Relaxed structures from a DFT study of these cases:
- H2 adsorbed on amorphous WO3 with 4.1 OH per nm² (a model of tungsten's native oxide), carrying the product of O-H* + Ru(dmbd)(CO)3 → O-Ru(CO)3(dmbd·H)*
- the reaction Ru(CO)3(dmbd·H)* + H2 → RuH(CO)3* + dmbd·H2 on amorphous WO3 with 4.1 OH per nm² (a model of tungsten's native oxide), carrying the product of O-H* + Ru(dmbd)(CO)3 → O-Ru(CO)3(dmbd·H)*
- the reaction Ru(CO)3(dmbd·H)* + H2 → RuH(CO)3(dmbd·H)* + H* (with that H on an atom that held the fragment) on amorphous WO3 with 4.1 OH per nm² (a model of tungsten's native oxide), carrying the product of O-H* + Ru(dmbd)(CO)3 → O-Ru(CO)3(dmbd·H)*
- the reaction Ru(CO)3(dmbd·H)* + H2 → Ru(CO)2(dmbd·H)(H2)* + CO on amorphous WO3 with 4.1 OH per nm² (a model of tungsten's native oxide), carrying the product of O-H* + Ru(dmbd)(CO)3 → O-Ru(CO)3(dmbd·H)*

They can include metastable forms and reference structures, such as a clean host or a free molecule. Learned potentials proposed many of the starting structures, and made any amorphous part.

A slab (C9H18O78RuW24), relaxed in r2SCAN+rVV10 with the first 41 atoms held:
130
Lattice="13 0 0 -6.5 11.2583 0 0 0 32.5" pbc="T T F"
O 9.265 6.312 6
O 4.03 7.802 6.834
O 5.083 1.396 6.901
O 6.802 7.093 6.996
W 8.525 6.497 7.505
O 9.619 2.319 7.848
W 5.19 7.299 7.954
O -4.59 11.031 8.09
O 8.461 4.839 8.161
O -3.351 7.589 8.39
W 5.209 1.922 8.495
O -0.436 8.037 8.541
O 4.078 3.421 8.591
O 6.772 2.964 8.651
O 0 2.267 8.779
O 4.562 5.848 8.786
O 1.914 5.646 9.039
W 8.707 3.062 9.056
O 5.324 8.605 9.173
O 6.236 0.538 9.312
O -2.498 9.727 9.434
O 3.776 1.086 9.534
O 7.17 6.813 9.628
W -1.751 8.041 9.59
W 3.143 4.679 9.686
W -3.952 10.958 9.659
O -5.116 9.355 10.006
O -2.032 6.262 10.066
O 8.383 1.628 10.191
O 9.856 3.882 10.182
O 2.038 3.284 10.321
W 0.402 2.379 10.408
O 1.269 0.734 10.642
W 6.707 8.163 10.662
O -0.513 4.042 10.75
W 7.045 0.512 11.014
O 11.819 1.503 11.228
O 2.555 7.682 11.188
O 1.342 10.29 11.179
O 3.686 5.254 11.291
O -0.996 8.367 11.286
O 5.691 9.836 11.314
W -1.931 4.939 11.441
O 5.276 7.301 11.641
O 5.366 0.172 11.734
O -3.512 10.399 11.775
O 9.245 5.728 12.035
O 7.754 7.882 12.199
W 5.129 11.234 12.227
O -1.009 6.107 12.44
W 3.575 7.036 12.371
O 7.251 1.637 12.516
O 3.259 1.699 12.616
O 3.48 10.956 12.722
O 0.645 2.815 12.846
O 10.633 3.722 12.757
W 3.885 0.152 12.934
W -0.72 8.155 13.181
W 8.737 6.802 13.365
O -2.715 7.676 13.439
O 0.995 8.666 13.37
O 2.348 6.006 13.46
O 3.576 8.44 13.582
O -1.389 9.69 13.651
O 6.132 11.197 13.676
O 7.268 5.841 14.044
O 4.636 5.818 14.065
O 5.292 0.904 14.259
O 8.62 2.898 14.308
W 6.785 1.875 14.357
O 6.079 3.469 14.363
O 1.422 11.236 14.428
W 0.725 3.244 14.526
W 2.393 9.762 14.46
O -3.738 10.92 14.5
O 10.952 1.751 14.64
O 2.607 3.494 14.702
W 10.155 3.69 14.655
O 9.703 5.441 14.656
O -0.895 4.066 14.762
O -0.578 7.159 14.836
O 8.192 8.197 14.848
H -1.39 6.669 15.043
W 3.097 5.301 15.082
O 3.969 10.456 15.347
H 0.488 5.782 15.409
O 0.44 1.77 15.486
O 1.117 5.035 15.54
W 6.11 5.432 15.467
W 11.762 0.489 15.649
W -4.665 9.813 15.596
O 1.81 8.984 15.876
O 6.707 10.475 16.123
O 7.176 1.796 16.201
O 4.447 4.653 16.181
O 2.902 6.733 16.203
O 6.035 6.951 16.235
H 2.32 7.544 16.199
H 7.261 2.718 16.533
O 10.184 3.465 16.527
O 7.141 4.524 16.656
H 10.599 2.684 16.955
O -3.745 9.617 17.01
O 11.351 1.077 17.21
H 9.329 5.924 17.215
H -1.814 5.418 17.544
H -0.535 6.639 17.592
H 8.055 7.097 17.564
C 8.783 6.421 18.013
C -1.226 6.048 18.207
H 9.094 4.016 18.298
H 8.683 3.413 18.642
Ru 7.458 4.78 18.723
H -0.595 5.391 18.817
C 6.111 6.092 18.96
C -3.371 7.121 18.996
C 6.214 3.267 19.115
C -2.032 6.961 19.08
O 5.295 6.851 19.182
O 5.451 2.481 19.408
H -0.453 8.344 19.48
H 7.825 8.066 19.707
H -3.789 9.132 19.655
C -4.099 8.11 19.878
C -1.187 7.749 20.034
C 7.961 5.055 20.5
H -0.609 7.079 20.681
H -1.757 8.425 20.666
H -3.924 7.933 20.942
O 8.286 5.227 21.581

A slab (C9H18O78RuW24), relaxed in r2SCAN+rVV10 with the first 41 atoms held:
130
Lattice="13 0 0 -6.5 11.2583 0 0 0 32.5" pbc="T T F"
O 9.265 6.312 6
O 4.03 7.802 6.834
O 5.083 1.396 6.901
O 6.802 7.093 6.996
W 8.525 6.497 7.505
O 9.619 2.319 7.848
W 5.19 7.299 7.954
O -4.59 11.031 8.09
O 8.461 4.839 8.161
O -3.351 7.589 8.39
W 5.209 1.922 8.495
O -0.436 8.037 8.541
O 4.078 3.421 8.591
O 6.772 2.964 8.651
O 0 2.267 8.779
O 4.562 5.848 8.786
O 1.914 5.646 9.039
W 8.707 3.062 9.056
O 5.324 8.605 9.173
O 6.236 0.538 9.312
O -2.498 9.727 9.434
O 3.776 1.086 9.534
O 7.17 6.813 9.628
W -1.751 8.041 9.59
W 3.143 4.679 9.686
W -3.952 10.958 9.659
O -5.116 9.355 10.006
O -2.032 6.262 10.066
O 8.383 1.628 10.191
O 9.856 3.882 10.182
O 2.038 3.284 10.321
W 0.402 2.379 10.408
O 1.269 0.734 10.642
W 6.707 8.163 10.662
O -0.513 4.042 10.75
W 7.045 0.512 11.014
O 11.819 1.503 11.228
O 2.555 7.682 11.188
O 1.342 10.29 11.179
O 3.686 5.254 11.291
O -0.996 8.367 11.286
O 5.709 9.838 11.313
W -1.938 4.933 11.45
O 5.275 7.301 11.64
O 5.383 0.167 11.732
O -3.497 10.411 11.763
O 9.231 5.735 12.047
O 7.749 7.887 12.205
W 5.152 11.235 12.229
O -1.018 6.103 12.444
W 3.572 7.024 12.366
O 3.265 1.733 12.54
O 7.202 1.722 12.491
O 3.502 10.944 12.701
O 10.604 3.73 12.77
W 3.876 0.194 12.915
O 0.652 2.814 12.854
W -0.735 8.163 13.183
O 2.346 6.002 13.444
W 8.73 6.811 13.376
O -2.714 7.676 13.447
O 0.992 8.647 13.364
O 3.576 8.435 13.582
O -1.394 9.702 13.653
O 6.144 11.199 13.688
O 4.633 5.825 14.084
O 7.277 5.888 14.113
O 5.284 0.951 14.189
W 6.802 1.901 14.325
O 1.433 11.231 14.285
O 8.618 2.868 14.387
W 2.396 9.756 14.417
W 0.728 3.256 14.532
O 6.094 3.478 14.497
O -3.775 11.01 14.455
O 10.959 1.763 14.641
O 2.611 3.511 14.715
W 10.161 3.699 14.697
O 9.696 5.44 14.661
O -0.899 4.076 14.751
O -0.582 7.171 14.843
O 8.216 8.267 14.842
W 3.092 5.325 15.091
H -1.4 6.701 15.064
O 3.955 10.473 15.33
H 0.478 5.798 15.396
O 0.432 1.791 15.5
O 1.108 5.053 15.534
W 6.103 5.524 15.549
W -4.664 9.888 15.573
W 11.752 0.496 15.656
O 1.77 9.076 15.868
O 6.703 10.504 16.144
O 7.104 1.478 16.176
O 4.419 4.727 16.233
O 2.861 6.796 16.154
H 2.246 7.571 16.188
H 7.309 0.547 16.335
O 5.967 7.07 16.253
O 10.214 3.496 16.555
O 7.063 4.65 16.769
H 10.626 2.735 17.015
O -3.686 9.75 16.954
O 11.321 1.076 17.215
H 9.358 5.914 17.281
H 8.244 7.275 17.347
O 4.315 2.047 17.751
H 7.684 2.379 17.813
C 9.026 6.748 17.897
C 5.194 2.735 17.957
H -3.141 7.445 18.012
H 8.165 2.629 18.406
Ru 6.761 3.781 18.672
H 9.366 4.355 18.83
C 5.678 5.234 19.201
C 8.527 6.259 19.234
H -4.295 8.94 19.173
C 8.578 4.797 19.439
O 5.006 6.102 19.496
H 6.998 8.889 19.595
C 8.003 8.597 19.929
C 8.066 7.12 20.168
C 6.613 3.053 20.374
H 8.728 4.51 20.477
H -4.807 9.148 20.854
O 6.531 2.629 21.433
C 7.527 6.69 21.499
H 7.375 5.615 21.588
H 6.57 7.183 21.698
H 8.201 6.995 22.307

A slab (C9H16O78RuW24), relaxed in r2SCAN+rVV10 with the first 41 atoms held:
128
Lattice="13 0 0 -6.5 11.2583 0 0 0 32.5" pbc="T T F"
O 9.265 6.312 6
O 4.03 7.802 6.834
O 5.083 1.396 6.901
O 6.802 7.093 6.996
W 8.525 6.497 7.505
O 9.619 2.319 7.848
W 5.19 7.299 7.954
O -4.59 11.031 8.09
O 8.461 4.839 8.161
O -3.351 7.589 8.39
W 5.209 1.922 8.495
O -0.436 8.037 8.541
O 4.078 3.421 8.591
O 6.772 2.964 8.651
O 0 2.267 8.779
O 4.562 5.848 8.786
O 1.914 5.646 9.039
W 8.707 3.062 9.056
O 5.324 8.605 9.173
O 6.236 0.538 9.312
O -2.498 9.727 9.434
O 3.776 1.086 9.534
O 7.17 6.813 9.628
W -1.751 8.041 9.59
W 3.143 4.679 9.686
W -3.952 10.958 9.659
O -5.116 9.355 10.006
O -2.032 6.262 10.066
O 8.383 1.628 10.191
O 9.856 3.882 10.182
O 2.038 3.284 10.321
W 0.402 2.379 10.408
O 1.269 0.734 10.642
W 6.707 8.163 10.662
O -0.513 4.042 10.75
W 7.045 0.512 11.014
O 11.819 1.503 11.228
O 2.555 7.682 11.188
O 1.342 10.29 11.179
O 3.686 5.254 11.291
O -0.996 8.367 11.286
O 5.684 9.843 11.283
W -1.935 4.939 11.437
O 5.262 7.314 11.639
O 5.413 0.154 11.782
O -3.474 10.399 11.786
O 9.226 5.702 12.037
O 7.733 7.856 12.203
W 5.14 11.233 12.215
O -1.013 6.105 12.427
W 3.569 7.045 12.381
O 7.241 1.742 12.491
O 3.288 1.682 12.612
O 10.627 3.707 12.749
O 3.479 10.974 12.696
O 0.608 2.64 12.76
W 3.893 0.139 12.971
W -0.721 8.175 13.182
O 1.002 8.805 13.308
W 8.746 6.788 13.374
O -2.718 7.685 13.355
O 2.259 6.108 13.472
O 3.576 8.481 13.566
O -1.397 9.681 13.743
O 6.151 11.144 13.656
O 4.564 5.886 14.101
O 7.3 5.863 14.146
O 5.343 0.942 14.239
W 6.834 1.923 14.3
O 2.564 3.621 14.315
O 7.978 0.093 14.382
W 0.753 3.155 14.424
O 6.086 3.487 14.382
W 2.376 9.813 14.371
O 8.686 2.888 14.463
O -3.717 10.947 14.53
O 11.091 1.81 14.589
O -0.718 4.215 14.601
O 9.759 5.438 14.617
W 10.247 3.707 14.656
H -0.714 6.195 14.7
O -0.5 7.146 14.737
O 8.25 8.218 14.846
W 2.95 5.346 15.076
O 3.968 10.522 15.304
O 0.539 1.704 15.43
W 6.021 5.514 15.503
W 11.805 0.482 15.623
W -4.644 9.817 15.621
O 1.786 9.118 15.83
O 1.32 4.531 16.02
O 2.562 6.773 16.134
H 2.066 7.639 16.103
O 6.709 10.455 16.125
O 4.283 4.75 16.163
O 7.13 1.672 16.259
O 6.01 7.026 16.284
H 7.678 0.913 16.491
O 10.511 3.586 16.493
H 0.701 5.098 16.495
O 6.758 4.45 16.726
O 3.43 1.961 16.912
H 10.839 2.806 16.991
O -3.73 9.621 17.036
C 4.46 2.389 17.143
O 11.399 1.099 17.172
H 8.784 3.166 17.727
Ru 6.275 2.78 17.917
H 9.169 5.359 17.924
C 8.301 3.016 18.689
H 7.738 6.006 18.701
C 8.693 5.503 18.894
C 6.144 1.291 19.022
H 8.625 2.07 19.122
C 5.598 3.832 19.285
H 9.312 6.185 19.473
C 8.498 4.175 19.586
O 6.096 0.376 19.707
O 5.178 4.487 20.119
C 8.433 4.063 20.933
H 8.488 1.887 21.07
H 8.595 6.19 21.368
C 8.16 2.762 21.629
H 7.085 2.642 21.822
C 8.514 5.23 21.869
H 7.62 5.261 22.502
H 8.649 2.738 22.605
H 9.364 5.123 22.552

A slab (C9H16O78RuW24), relaxed in r2SCAN+rVV10 with the first 41 atoms held:
128
Lattice="13 0 0 -6.5 11.2583 0 0 0 32.5" pbc="T T F"
O 9.265 6.312 6
O 4.03 7.802 6.834
O 5.083 1.396 6.901
O 6.802 7.093 6.996
W 8.525 6.497 7.505
O 9.619 2.319 7.848
W 5.19 7.299 7.954
O -4.59 11.031 8.09
O 8.461 4.839 8.161
O -3.351 7.589 8.39
W 5.209 1.922 8.495
O -0.436 8.037 8.541
O 4.078 3.421 8.591
O 6.772 2.964 8.651
O 0 2.267 8.779
O 4.562 5.848 8.786
O 1.914 5.646 9.039
W 8.707 3.062 9.056
O 5.324 8.605 9.173
O 6.236 0.538 9.312
O -2.498 9.727 9.434
O 3.776 1.086 9.534
O 7.17 6.813 9.628
W -1.751 8.041 9.59
W 3.143 4.679 9.686
W -3.952 10.958 9.659
O -5.116 9.355 10.006
O -2.032 6.262 10.066
O 8.383 1.628 10.191
O 9.856 3.882 10.182
O 2.038 3.284 10.321
W 0.402 2.379 10.408
O 1.269 0.734 10.642
W 6.707 8.163 10.662
O -0.513 4.042 10.75
W 7.045 0.512 11.014
O 11.819 1.503 11.228
O 2.555 7.682 11.188
O 1.342 10.29 11.179
O 3.686 5.254 11.291
O -0.996 8.367 11.286
O 5.7 9.83 11.342
W -1.932 4.951 11.434
O 5.279 7.296 11.64
O 5.364 0.18 11.728
O -3.511 10.398 11.765
O 9.254 5.716 12.045
O 7.766 7.872 12.187
W 5.13 11.24 12.236
O -1.008 6.103 12.438
W 3.577 7.039 12.372
O 7.262 1.637 12.513
O 3.241 1.709 12.586
O 3.48 10.98 12.733
O 10.637 3.716 12.771
W 3.873 0.168 12.921
O 0.634 2.856 12.892
W -0.727 8.166 13.186
W 8.727 6.796 13.375
O 0.99 8.669 13.371
O 2.395 5.993 13.471
O -2.713 7.66 13.462
O 3.579 8.454 13.575
O -1.404 9.697 13.65
O 6.111 11.246 13.698
O 4.681 5.844 14.119
O 7.265 5.873 14.076
O 5.27 0.912 14.233
W 6.775 1.865 14.346
O 8.627 2.863 14.335
O 6.091 3.465 14.357
O 1.409 11.218 14.427
W 2.402 9.761 14.47
O -3.761 10.947 14.477
W 0.74 3.264 14.574
W 10.166 3.672 14.626
O 9.695 5.412 14.637
O 10.938 1.784 14.735
O 2.628 3.491 14.747
O -0.902 4.06 14.845
O -0.56 7.169 14.835
O 8.186 8.221 14.83
W 3.161 5.298 15.105
H -1.378 6.711 15.08
H 0.523 5.823 15.376
O 3.967 10.475 15.364
O 0.434 1.783 15.526
O 1.148 5.072 15.512
W 6.177 5.394 15.562
W -4.667 9.832 15.584
W 11.767 0.495 15.71
O 1.828 8.961 15.877
O 6.705 10.483 16.143
O 7.128 1.737 16.19
O 4.51 4.623 16.21
O 2.959 6.72 16.233
H 2.371 7.523 16.23
O 6.133 6.89 16.371
H 7.185 2.648 16.55
O 10.097 3.546 16.618
O 7.341 4.474 16.581
H -2.95 6.063 16.801
H 10.551 2.759 16.981
O -3.718 9.641 16.975
H 8.481 6.777 17.246
O 11.344 1.064 17.271
H -1.094 5.675 17.382
H -0.018 7.082 17.426
C -3.605 6.321 17.631
C -0.641 6.419 18.038
Ru 8.743 4.32 18.17
C 8.252 2.43 18.688
H 0.045 5.89 18.709
C -2.966 7.165 18.655
C -1.626 7.22 18.834
H 8.077 7.933 19.12
O 8.058 1.468 19.259
C 7.558 5.063 19.39
H -0.185 8.687 19.42
C 10.073 4.306 19.469
C -3.914 7.945 19.532
H -3.618 8.99 19.624
C -0.975 8.078 19.872
O 6.804 5.488 20.135
O -2.113 4.303 20.27
H -1.668 8.742 20.383
H -3.965 7.53 20.545
H -0.485 7.457 20.63

A slab (C3H6O78RuW24), relaxed in r2SCAN+rVV10 with the first 41 atoms held:
112
Lattice="13 0 0 -6.5 11.2583 0 0 0 32.5" pbc="T T F"
O 9.265 6.312 6
O 4.03 7.802 6.834
O 5.083 1.396 6.901
O 6.802 7.093 6.996
W 8.525 6.497 7.505
O 9.619 2.319 7.848
W 5.19 7.299 7.954
O -4.59 11.031 8.09
O 8.461 4.839 8.161
O -3.351 7.589 8.39
W 5.209 1.922 8.495
O -0.436 8.037 8.541
O 4.078 3.421 8.591
O 6.772 2.964 8.651
O 0 2.267 8.779
O 4.562 5.848 8.786
O 1.914 5.646 9.039
W 8.707 3.062 9.056
O 5.324 8.605 9.173
O 6.236 0.538 9.312
O -2.498 9.727 9.434
O 3.776 1.086 9.534
O 7.17 6.813 9.628
W -1.751 8.041 9.59
W 3.143 4.679 9.686
W -3.952 10.958 9.659
O -5.116 9.355 10.006
O -2.032 6.262 10.066
O 8.383 1.628 10.191
O 9.856 3.882 10.182
O 2.038 3.284 10.321
W 0.402 2.379 10.408
O 1.269 0.734 10.642
W 6.707 8.163 10.662
O -0.513 4.042 10.75
W 7.045 0.512 11.014
O 11.819 1.503 11.228
O 2.555 7.682 11.188
O 1.342 10.29 11.179
O 3.686 5.254 11.291
O -0.996 8.367 11.286
O 5.705 9.833 11.33
W -1.929 4.954 11.431
O 5.286 7.3 11.643
O 5.363 0.177 11.721
O -3.505 10.398 11.765
O 9.263 5.721 12.044
O 7.79 7.895 12.184
W 5.137 11.237 12.23
O -1 6.097 12.436
W 3.573 7.029 12.373
O 7.231 1.647 12.52
O 3.224 1.707 12.579
O 3.486 10.971 12.72
O 10.627 3.713 12.765
W 3.874 0.176 12.922
O 0.621 2.857 12.889
W -0.726 8.166 13.187
W 8.728 6.804 13.368
O 0.995 8.67 13.367
O 2.361 6.004 13.452
O -2.692 7.648 13.476
O 3.586 8.449 13.575
O -1.394 9.698 13.654
O 6.121 11.241 13.69
O 7.242 5.907 14.015
O 4.649 5.831 14.062
O 5.271 0.936 14.198
O 8.626 2.832 14.332
W 6.787 1.882 14.357
O 6.101 3.481 14.408
W 2.405 9.751 14.448
O 1.431 11.225 14.395
O -3.749 10.939 14.486
W 0.733 3.265 14.571
W 10.164 3.657 14.615
O 10.943 1.776 14.719
O 2.621 3.494 14.729
O 9.673 5.392 14.653
O -0.913 4.06 14.843
O -0.534 7.166 14.835
O 8.226 8.207 14.862
W 3.153 5.301 15.084
H -1.356 6.72 15.086
O 3.973 10.47 15.347
H 0.524 5.826 15.359
O 0.434 1.784 15.523
O 1.141 5.072 15.512
W 6.167 5.447 15.53
W -4.657 9.83 15.597
W 11.771 0.485 15.698
O 1.818 9 15.877
O 6.706 10.476 16.129
O 7.068 1.631 16.2
O 4.506 4.662 16.194
O 2.948 6.746 16.184
H 2.336 7.525 16.215
O 6.051 6.975 16.273
O 7.412 4.667 16.517
H 7.406 0.802 16.552
O 10.073 3.5 16.597
H 10.454 2.686 16.984
O -3.733 9.664 17.009
O 11.331 1.046 17.257
O -2.493 7.09 17.25
C -3.199 6.23 17.473
Ru 8.832 4.542 18.032
H 8.178 3.119 18.44
C 7.65 5.298 19.247
C 10.033 4.185 19.41
O 6.9 5.734 19.987
O -2.252 3.934 20.264

A slab (C9H18O78RuW24), relaxed in r2SCAN+rVV10 with the first 41 atoms held:
130
Lattice="13 0 0 -6.5 11.2583 0 0 0 32.5" pbc="T T F"
O 9.265 6.312 6
O 4.03 7.802 6.834
O 5.083 1.396 6.901
O 6.802 7.093 6.996
W 8.525 6.497 7.505
O 9.619 2.319 7.848
W 5.19 7.299 7.954
O -4.59 11.031 8.09
O 8.461 4.839 8.161
O -3.351 7.589 8.39
W 5.209 1.922 8.495
O -0.436 8.037 8.541
O 4.078 3.421 8.591
O 6.772 2.964 8.651
O 0 2.267 8.779
O 4.562 5.848 8.786
O 1.914 5.646 9.039
W 8.707 3.062 9.056
O 5.324 8.605 9.173
O 6.236 0.538 9.312
O -2.498 9.727 9.434
O 3.776 1.086 9.534
O 7.17 6.813 9.628
W -1.751 8.041 9.59
W 3.143 4.679 9.686
W -3.952 10.958 9.659
O -5.116 9.355 10.006
O -2.032 6.262 10.066
O 8.383 1.628 10.191
O 9.856 3.882 10.182
O 2.038 3.284 10.321
W 0.402 2.379 10.408
O 1.269 0.734 10.642
W 6.707 8.163 10.662
O -0.513 4.042 10.75
W 7.045 0.512 11.014
O 11.819 1.503 11.228
O 2.555 7.682 11.188
O 1.342 10.29 11.179
O 3.686 5.254 11.291
O -0.996 8.367 11.286
O 5.689 9.837 11.305
W -1.933 4.935 11.437
O 5.273 7.301 11.636
O 5.37 0.168 11.738
O -3.51 10.396 11.781
O 9.235 5.724 12.033
O 7.739 7.872 12.21
W 5.131 11.233 12.224
O -1.016 6.105 12.439
W 3.574 7.038 12.371
O 7.252 1.646 12.516
O 3.266 1.69 12.621
O 10.62 3.71 12.739
O 3.483 10.953 12.719
O 0.659 2.779 12.8
W 3.89 0.143 12.941
W -0.716 8.152 13.18
O 2.338 6.009 13.445
W 8.74 6.797 13.366
O -2.723 7.683 13.421
O 0.997 8.667 13.368
O 3.575 8.441 13.583
O -1.384 9.686 13.659
O 6.139 11.18 13.671
O 4.633 5.821 14.068
O 7.305 5.816 14.1
O 5.302 0.909 14.26
O 8.626 2.912 14.327
W 6.792 1.884 14.358
O 6.08 3.476 14.38
O 1.43 11.245 14.423
W 0.74 3.225 14.48
W 2.395 9.768 14.459
O -3.719 10.914 14.519
O 10.963 1.744 14.617
O 2.613 3.497 14.645
W 10.175 3.692 14.646
O 9.741 5.448 14.649
O -0.872 4.062 14.694
O -0.592 7.146 14.826
O 8.195 8.198 14.852
H -1.393 6.622 14.991
W 3.08 5.304 15.068
H 0.483 5.737 15.442
O 3.969 10.458 15.352
O 0.457 1.761 15.452
W 6.098 5.439 15.485
W 11.77 0.487 15.633
O 1.117 4.996 15.552
W -4.659 9.808 15.607
O 1.8 8.995 15.872
O 6.712 10.472 16.12
O 7.178 1.792 16.205
O 4.409 4.654 16.175
O 2.868 6.742 16.177
O 6.006 6.977 16.22
H 2.292 7.556 16.185
O 10.256 3.474 16.505
H 7.257 2.699 16.573
O 6.997 4.537 16.772
H 10.648 2.7 16.964
O -3.76 9.589 17.034
O 11.386 1.09 17.194
H 8.258 6.878 17.25
H 9.261 5.417 17.323
H 8.411 0.169 17.821
C 8.938 6.295 17.871
H 8.792 3.518 18.069
H -3.188 6.932 18.054
H 2.439 11.121 18.247
O 4.663 2.183 18.264
C 5.372 3.047 18.462
C 5.234 5.988 18.736
O 4.48 6.833 18.827
Ru 6.539 4.546 18.901
C 8.498 3.531 19.111
C 8.332 5.98 19.214
H 7.662 7.999 19.415
H 8.602 2.591 19.638
C 8.582 4.732 19.859
C 8.11 7.225 20.039
H -3.932 7.621 20.392
C 6 4.409 20.658
H 7.466 7.069 20.903
C 8.787 4.643 21.346
H 9.856 4.793 21.527
H 8.521 3.661 21.734
O 5.618 4.321 21.735
H 8.257 5.406 21.912

A slab (C9H16O78RuW24), relaxed in r2SCAN+rVV10 with the first 41 atoms held:
128
Lattice="13 0 0 -6.5 11.2583 0 0 0 32.5" pbc="T T F"
O 9.265 6.312 6
O 4.03 7.802 6.834
O 5.082 1.396 6.901
O 6.802 7.093 6.996
W 8.525 6.497 7.505
O 9.619 2.319 7.848
W 5.19 7.299 7.954
O -4.59 11.031 8.09
O 8.461 4.839 8.161
O -3.351 7.589 8.39
W 5.209 1.922 8.495
O -0.436 8.037 8.542
O 4.078 3.421 8.591
O 6.772 2.964 8.651
O 0 2.267 8.779
O 4.562 5.848 8.786
O 1.914 5.646 9.039
W 8.707 3.062 9.056
O 5.324 8.605 9.173
O 6.236 0.538 9.312
O -2.498 9.728 9.434
O 3.776 1.086 9.534
O 7.17 6.813 9.628
W -1.751 8.041 9.59
W 3.144 4.679 9.686
W -3.952 10.958 9.659
O -5.116 9.355 10.006
O -2.032 6.262 10.066
O 8.383 1.628 10.191
O 9.856 3.882 10.182
O 2.038 3.284 10.321
W 0.402 2.379 10.408
O 1.269 0.734 10.642
W 6.707 8.163 10.662
O -0.513 4.042 10.75
W 7.045 0.512 11.014
O 11.819 1.503 11.228
O 2.555 7.682 11.188
O 1.342 10.29 11.179
O 3.686 5.254 11.292
O -0.996 8.367 11.286
O 5.691 9.837 11.306
W -1.933 4.934 11.436
O 5.273 7.301 11.636
O 5.37 0.168 11.739
O -3.509 10.396 11.781
O 9.234 5.723 12.035
O 7.737 7.871 12.211
W 5.132 11.233 12.223
O -1.017 6.105 12.439
W 3.574 7.037 12.37
O 7.252 1.648 12.514
O 3.266 1.69 12.623
O 10.621 3.71 12.739
O 3.484 10.952 12.716
O 0.659 2.777 12.803
W 3.891 0.143 12.942
W -0.717 8.151 13.18
O 2.339 6.008 13.446
W 8.74 6.797 13.366
O -2.724 7.686 13.418
O 0.997 8.663 13.37
O 3.575 8.44 13.583
O -1.383 9.686 13.659
O 6.139 11.182 13.671
O 4.634 5.821 14.072
O 7.306 5.815 14.104
O 5.303 0.907 14.261
O 8.626 2.918 14.327
W 6.793 1.882 14.357
O 6.079 3.474 14.383
O 1.43 11.244 14.413
W 0.739 3.224 14.483
W 2.393 9.767 14.455
O -3.719 10.911 14.52
O 10.963 1.746 14.618
O 2.612 3.498 14.643
W 10.176 3.695 14.646
O 9.743 5.452 14.65
O -0.87 4.066 14.692
O -0.597 7.146 14.826
O 8.194 8.198 14.853
H -1.395 6.617 14.988
W 3.079 5.305 15.07
O 3.97 10.457 15.345
O 0.454 1.762 15.457
W 6.097 5.438 15.487
H 0.483 5.732 15.458
W 11.767 0.487 15.633
O 1.119 4.992 15.562
W -4.661 9.807 15.608
O 1.802 9.004 15.876
O 6.711 10.474 16.121
O 7.19 1.783 16.2
O 4.405 4.655 16.177
O 2.865 6.745 16.174
O 6.008 6.972 16.23
H 2.291 7.561 16.185
O 10.261 3.479 16.505
H 7.264 2.69 16.57
O 6.99 4.526 16.772
H 10.651 2.703 16.963
O -3.762 9.588 17.035
O 11.372 1.085 17.194
H 8.23 6.868 17.33
H 9.241 5.412 17.358
C 8.91 6.268 17.935
H 8.773 3.484 18.045
H -3.221 6.903 18.144
O 4.628 2.142 18.183
C 5.342 2.996 18.405
C 5.211 5.925 18.748
O 4.458 6.771 18.841
Ru 6.511 4.479 18.893
C 8.472 3.461 19.084
C 8.297 5.905 19.264
H 7.628 7.918 19.53
H 8.575 2.504 19.581
C 8.548 4.637 19.87
C 8.068 7.12 20.13
H -3.977 7.501 20.51
C 5.958 4.292 20.641
H 7.413 6.935 20.98
C 8.741 4.501 21.356
H 9.807 4.651 21.551
H 8.478 3.504 21.708
O 5.566 4.171 21.712
H 8.202 5.24 21.943
